Relaxed structures from a DFT study of the ligand transfer F* + AlCl2(CH3) → Cl* + AlFCl(CH3), which hands Cl to a top Zr atom (originally bonded to 6 F) on β-ZrF4(100)

They can include metastable forms and reference structures, such as a clean host or a free molecule. Learned potentials proposed many of the starting structures, and made any amorphous part.

A slab (ClF127Zr32), relaxed in r2SCAN+rVV10 with the first 54 atoms held:
160
Lattice="12.5928 0 0 3.1541 12.1914 0 0 0 30" pbc="T T F"
F 8.293 0.229 6.014
F 3.203 1.425 6
F 3.574 6.325 6.014
F 11.076 7.521 6
F 10.513 4.226 6.604
F 6.764 6.041 6.618
F 5.794 10.322 6.604
F 14.638 12.137 6.618
F 1.495 4.386 6.896
F 9.369 10.482 6.896
F 5.878 0.895 7.079
F 13.751 6.991 7.079
F 4.005 3.724 7.285
F 11.879 9.819 7.285
Zr 4.113 1.719 7.613
Zr 2.83 5.574 7.57
Zr 11.987 7.815 7.613
Zr 10.704 11.67 7.57
F 10.845 2.102 8.087
F 6.126 8.197 8.088
F 8.74 5.354 8.188
F 4.021 11.45 8.188
F 11.486 5.972 8.32
F 6.767 12.068 8.32
F 4.787 5.819 8.4
F 12.66 11.915 8.4
Zr 11.532 0.152 8.48
Zr 10.416 4.125 8.471
Zr 6.812 6.248 8.48
Zr 5.697 10.221 8.471
F 7.436 0.999 9.049
F 2.662 2.151 9
F 2.717 7.094 9.049
F 10.536 8.247 9.001
F 0.376 1.393 9.327
F 5.309 2.244 9.284
F 8.855 3.015 9.265
F 12.305 3.808 9.312
F 6.688 4.335 9.289
F 8.249 7.488 9.327
F 13.182 8.34 9.285
F 4.135 9.111 9.265
F 7.586 9.904 9.312
F 14.561 10.431 9.289
F 2.225 4.56 9.396
F 10.1 10.656 9.396
F 10.72 0.757 10.428
Zr 7.088 2.545 10.386
Zr 1.327 2.974 10.4
F 10.132 5.055 10.414
F 6.001 6.853 10.428
Zr 2.369 8.641 10.386
Zr 9.201 9.069 10.4
F 5.413 11.15 10.414
F 6.207 0.952 11.436
F 1.831 1.192 11.448
F 14.081 7.05 11.44
F 9.705 7.288 11.448
F 8.64 1.645 11.491
F 3.089 3.34 11.501
F 8.03 4.055 11.461
F 13.39 4.644 11.539
F 3.921 7.741 11.491
F 10.964 9.436 11.498
F 3.31 10.152 11.459
F 8.671 10.739 11.538
F 12.281 2.46 11.564
F 5.624 3.476 11.557
F 7.562 8.556 11.565
F 13.496 9.572 11.555
Zr 9.382 5.391 12.343
Zr 4.662 11.486 12.344
F 12.212 0.098 12.366
Zr 10.607 1.465 12.367
F 10.291 3.488 12.389
F 7.493 6.193 12.365
Zr 5.888 7.56 12.367
F 5.572 9.583 12.388
F 5.087 5.687 12.746
F 12.963 11.783 12.747
F 11.388 5.683 12.775
F 6.668 11.779 12.773
F 2.687 5.172 13.132
F 10.562 11.272 13.131
F 4.605 1.789 13.151
Zr 4.301 3.818 13.178
Zr 13.401 5.987 13.157
F 12.48 7.884 13.159
Zr 12.176 9.914 13.175
Zr 8.683 12.085 13.153
F 1.507 0.66 13.966
F 6.911 1.267 13.952
F 9.303 1.792 13.983
F 13.085 4.036 14.033
F 8.616 4.338 14.022
F 9.382 6.756 13.964
F 2.193 7.356 13.959
F 4.584 7.885 13.983
F 8.363 10.137 14.031
F 3.899 10.431 14.02
F 11.805 1.857 14.084
F 2.675 2.842 14.07
F 6.219 3.659 14.072
F 7.087 7.953 14.083
F 10.543 8.94 14.056
F 14.097 9.749 14.067
F 4.869 0.185 15.089
Zr 0.972 2.308 15.14
Zr 7.818 2.724 15.12
F 4.166 4.633 15.108
F 12.746 6.274 15.096
Zr 8.849 8.408 15.134
Zr 3.099 8.818 15.12
F 12.042 10.72 15.104
F 9.577 3.194 16.128
F 4.859 9.288 16.125
F 0.223 0.658 16.238
F 8.217 0.951 16.202
F 2.598 1.471 16.241
F 6.049 2.201 16.19
F 8.116 6.761 16.238
F 3.502 7.046 16.21
F 10.485 7.574 16.231
F 13.924 8.297 16.194
F 1.869 3.903 16.259
F 9.747 10.001 16.254
F 12.155 3.033 16.476
F 7.355 4.224 16.518
F 7.437 9.131 16.469
F 15.229 10.327 16.503
Zr 4.49 1.119 17.04
Zr 3.335 5.137 17.05
Zr 12.366 7.217 17.045
Zr 11.214 11.236 17.046
F 11.444 5.362 17.133
F 6.731 11.454 17.119
F 5.392 5.712 17.204
F 13.27 11.827 17.175
F 4.106 3.208 17.331
F 11.982 9.309 17.336
F 14.079 6.062 17.435
F 9.361 12.158 17.427
Zr 7.302 5.735 17.908
Zr 5.995 9.625 17.948
Zr 15.168 11.819 17.91
Zr 10.714 3.523 17.953
F 9.215 5.119 18.236
F 4.5 11.234 18.207
F 11.674 1.539 18.445
F 6.951 7.651 18.44
F 9.236 2.519 18.628
F 4.514 8.631 18.629
F 4.283 1.123 18.903
F 3.458 5.205 18.918
F 12.161 7.229 18.909
F 11.331 11.317 18.913
F 11.631 4.045 19.511
F 6.793 4.935 19.525
F 6.903 10.156 19.508
Cl 14.509 10.729 19.853

A slab (AlCCl2F128H3Zr32), relaxed in r2SCAN+rVV10 with the first 54 atoms held:
167
Lattice="12.5928 0 0 3.1541 12.1914 0 0 0 30" pbc="T T F"
F 8.293 0.229 6.013
F 3.203 1.425 6
F 3.574 6.325 6.014
F 11.076 7.521 6
F 10.513 4.226 6.604
F 6.764 6.041 6.618
F 5.794 10.322 6.604
F 14.638 12.137 6.617
F 1.495 4.386 6.896
F 9.369 10.482 6.896
F 5.878 0.895 7.079
F 13.751 6.991 7.079
F 4.005 3.724 7.285
F 11.879 9.819 7.285
Zr 4.113 1.719 7.613
Zr 2.83 5.574 7.57
Zr 11.987 7.815 7.613
Zr 10.704 11.67 7.57
F 10.845 2.102 8.087
F 6.126 8.197 8.088
F 8.74 5.354 8.188
F 4.021 11.45 8.188
F 11.486 5.972 8.32
F 6.767 12.068 8.32
F 4.787 5.819 8.4
F 12.66 11.915 8.4
Zr 11.532 0.152 8.48
Zr 10.416 4.125 8.471
Zr 6.812 6.248 8.48
Zr 5.697 10.221 8.471
F 7.436 0.999 9.049
F 2.662 2.151 9
F 2.717 7.094 9.049
F 10.536 8.247 9.001
F 0.376 1.393 9.327
F 5.309 2.244 9.284
F 8.855 3.015 9.265
F 12.305 3.808 9.312
F 6.688 4.335 9.289
F 8.249 7.488 9.327
F 13.182 8.34 9.285
F 4.135 9.111 9.265
F 7.586 9.904 9.312
F 14.561 10.431 9.289
F 2.225 4.56 9.396
F 10.1 10.656 9.396
F 10.72 0.757 10.428
Zr 7.088 2.545 10.386
Zr 1.327 2.974 10.4
F 10.132 5.055 10.414
F 6.001 6.853 10.428
Zr 2.369 8.641 10.386
Zr 9.201 9.069 10.4
F 5.413 11.15 10.414
F 6.19 0.952 11.445
F 14.083 7.043 11.434
F 9.699 7.282 11.439
F 1.836 1.196 11.458
F 8.63 1.64 11.487
F 3.107 3.362 11.477
F 8.025 4.061 11.456
F 3.922 7.739 11.485
F 10.95 9.421 11.509
F 3.311 10.152 11.459
F 8.649 10.748 11.528
F 12.282 2.461 11.568
F 5.621 3.454 11.561
F 13.41 4.637 11.555
F 7.564 8.554 11.562
F 13.499 9.571 11.56
Zr 9.382 5.394 12.338
F 12.21 0.097 12.361
Zr 10.609 1.462 12.36
F 10.283 3.481 12.382
F 7.491 6.195 12.383
Zr 5.885 7.558 12.372
F 5.576 9.584 12.382
Zr 4.658 11.484 12.354
F 12.965 11.781 12.729
F 5.085 5.673 12.753
F 11.386 5.683 12.758
F 6.665 11.781 12.804
F 12.456 7.883 13.125
F 10.562 11.26 13.085
Zr 8.686 12.073 13.139
F 4.608 1.78 13.217
Zr 4.287 3.809 13.179
F 2.688 5.193 13.186
Zr 13.397 6 13.162
Zr 12.183 9.919 13.182
F 2.573 2.832 13.927
F 2.164 7.403 13.935
F 1.47 0.632 13.988
F 6.909 1.211 13.977
F 9.287 1.766 13.963
F 6.261 3.643 14.025
F 13.017 4.077 14.041
F 8.631 4.35 14.013
F 9.406 6.779 13.955
F 4.578 7.872 13.968
F 8.4 10.148 14.039
F 3.897 10.4 14.016
F 11.788 1.852 14.092
F 7.104 7.99 14.072
F 10.584 8.951 14.129
F 14.063 9.754 14.102
F 4.852 0.159 15.136
Zr 0.95 2.346 15.125
Zr 7.825 2.719 15.088
F 4.176 4.47 15.136
F 12.732 6.326 15.108
Zr 8.867 8.401 15.147
Zr 3.098 8.807 15.144
F 12.017 10.789 15.092
F 9.617 3.193 16.035
F 2.702 1.519 16.122
F 5.99 2.188 16.111
F 3.465 6.937 16.119
F 4.875 9.164 16.129
F 8.187 0.971 16.248
F 1.912 3.916 16.157
F 8.066 6.743 16.164
F 0.332 0.718 16.323
F 10.457 7.567 16.301
F 13.967 8.306 16.264
F 9.735 10.077 16.287
F 15.259 10.396 16.444
F 12.165 3.065 16.483
F 7.389 4.154 16.511
F 7.463 9.128 16.475
Zr 4.494 1.089 16.971
F 5.458 5.708 16.986
Zr 3.365 5.102 17.11
Zr 12.388 7.213 17.077
Zr 11.249 11.246 17.066
F 11.505 5.354 17.22
F 6.786 11.449 17.174
F 13.285 11.737 17.195
F 11.974 9.308 17.31
F 4.213 3.173 17.45
F 14.113 6.059 17.455
F 6.158 0.079 17.584
Zr 10.613 3.527 17.929
Zr 7.284 5.711 17.859
Zr 6.008 9.504 17.955
Zr 15.235 11.856 17.95
F 4.491 10.913 18.063
F 9.22 5.246 18.155
F 11.252 1.527 18.281
F 8.953 2.726 18.479
F 7.096 7.624 18.469
F 4.639 8.364 18.622
F 3.573 1.165 18.87
F 3.811 5.616 18.859
F 12.225 7.271 18.943
F 11.291 11.293 18.939
F 0.867 0.784 19.184
Cl 1.7 3.633 19.159
F 6.707 4.836 19.418
F 6.804 10.168 19.541
F 11.255 3.965 19.645
Cl 14.513 10.603 19.783
Al 2.195 1.673 19.886
C 2.518 1.291 21.732
H 2.733 0.229 21.877
H 3.368 1.856 22.121
H 1.651 1.54 22.347

A slab (AlCCl2F128H3Zr32), relaxed in r2SCAN+rVV10 with the first 54 atoms held:
167
Lattice="12.5928 0 0 3.1541 12.1914 0 0 0 30" pbc="T T F"
F 8.293 0.229 6.013
F 3.203 1.425 6
F 3.574 6.325 6.014
F 11.076 7.521 6
F 10.513 4.226 6.604
F 6.764 6.041 6.618
F 5.794 10.322 6.604
F 14.638 12.137 6.617
F 1.495 4.386 6.896
F 9.369 10.482 6.896
F 5.878 0.895 7.079
F 13.751 6.991 7.079
F 4.005 3.724 7.285
F 11.879 9.819 7.285
Zr 4.113 1.719 7.613
Zr 2.83 5.574 7.57
Zr 11.987 7.815 7.613
Zr 10.704 11.67 7.57
F 10.845 2.102 8.087
F 6.126 8.197 8.088
F 8.74 5.354 8.188
F 4.021 11.45 8.188
F 11.486 5.972 8.32
F 6.767 12.068 8.32
F 4.787 5.819 8.4
F 12.66 11.915 8.4
Zr 11.532 0.152 8.48
Zr 10.416 4.125 8.471
Zr 6.812 6.248 8.48
Zr 5.697 10.221 8.471
F 7.436 0.999 9.049
F 2.662 2.151 9
F 2.717 7.094 9.049
F 10.536 8.247 9.001
F 0.376 1.393 9.327
F 5.309 2.244 9.284
F 8.855 3.015 9.265
F 12.305 3.808 9.312
F 6.688 4.335 9.289
F 8.249 7.488 9.327
F 13.182 8.34 9.285
F 4.135 9.111 9.265
F 7.586 9.904 9.312
F 14.561 10.431 9.289
F 2.225 4.56 9.396
F 10.1 10.656 9.396
F 10.72 0.757 10.428
Zr 7.088 2.545 10.386
Zr 1.327 2.974 10.4
F 10.132 5.055 10.414
F 6.001 6.853 10.428
Zr 2.369 8.641 10.386
Zr 9.201 9.069 10.4
F 5.413 11.15 10.414
F 6.224 0.95 11.446
F 8.032 4.058 11.447
F 14.07 7.051 11.436
F 1.828 1.191 11.454
F 8.645 1.649 11.486
F 3.088 3.344 11.5
F 13.389 4.643 11.535
F 9.709 7.29 11.451
F 3.914 7.731 11.491
F 10.974 9.447 11.477
F 3.308 10.146 11.473
F 8.67 10.738 11.545
F 12.282 2.457 11.568
F 5.63 3.481 11.56
F 7.565 8.553 11.565
F 13.495 9.568 11.55
Zr 9.377 5.386 12.339
F 12.21 0.091 12.379
Zr 10.611 1.463 12.366
F 10.293 3.485 12.397
F 7.488 6.193 12.359
Zr 5.879 7.56 12.368
F 5.572 9.58 12.368
Zr 4.661 11.483 12.352
F 12.961 11.778 12.738
F 5.092 5.684 12.761
F 11.386 5.685 12.78
F 6.662 11.777 12.778
F 4.606 1.786 13.119
F 2.687 5.178 13.136
F 10.564 11.279 13.132
Zr 4.301 3.817 13.18
Zr 13.403 5.992 13.152
F 12.471 7.889 13.173
Zr 12.173 9.915 13.166
Zr 8.677 12.087 13.154
F 2.184 7.38 13.944
F 1.496 0.659 13.977
F 6.899 1.233 14.006
F 9.286 1.759 13.962
F 13.088 4.032 14.019
F 8.581 4.312 13.992
F 9.361 6.729 13.962
F 4.581 7.896 13.993
F 10.487 8.942 13.967
F 14.108 9.769 14.043
F 11.797 1.855 14.098
F 2.683 2.833 14.067
F 6.206 3.615 14.095
F 7.088 7.973 14.068
F 8.345 10.176 14.055
F 3.961 10.416 14.056
F 4.828 0.24 15.087
Zr 0.972 2.326 15.143
Zr 7.834 2.697 15.124
F 4.166 4.627 15.105
F 12.793 6.275 15.094
Zr 8.857 8.411 15.101
Zr 3.067 8.829 15.136
F 12.034 10.644 15.123
F 9.624 3.197 16.014
F 10.514 7.554 16.12
F 8.314 0.904 16.241
F 1.894 3.913 16.231
F 8.09 6.822 16.233
F 3.432 7.01 16.204
F 13.905 8.323 16.229
F 9.754 9.964 16.246
F 0.241 0.657 16.268
F 2.607 1.466 16.258
F 6.125 2.212 16.262
F 4.832 9.072 16.265
F 7.436 9.181 16.435
F 2.694 10.381 16.427
F 12.223 3.046 16.496
F 7.423 4.259 16.493
Zr 4.516 1.153 17.038
Zr 3.323 5.132 17.05
F 11.409 5.313 16.966
Zr 12.338 7.176 17.049
Zr 11.213 11.181 17.086
F 6.81 11.442 17.146
F 5.387 5.677 17.171
F 4.126 3.206 17.318
F 11.907 9.218 17.411
F 13.251 11.481 17.408
F 9.367 12.149 17.369
F 14.037 6.031 17.471
F 10.925 1.515 17.915
Zr 10.594 3.602 17.877
Zr 7.303 5.754 17.882
Zr 6.041 9.68 17.892
Zr 15.199 11.959 17.92
F 4.543 11.097 17.992
F 9.266 5.401 18.19
F 6.769 7.674 18.348
F 8.907 2.971 18.569
F 11.815 7.038 18.845
F 4.333 1.114 18.902
F 3.497 5.176 18.913
F 4.453 8.745 18.954
F 11.172 11.239 18.962
F 14.901 10.305 19.161
F 11.663 3.873 19.401
F 6.9 10.095 19.511
F 6.829 5.077 19.563
Cl 0.369 0.873 19.797
Al 3.218 9.154 20.194
Cl 14.506 7.52 20.295
H 4.842 10.697 21.402
C 4.062 9.993 21.698
H 4.522 9.246 22.349
H 3.339 10.545 22.303
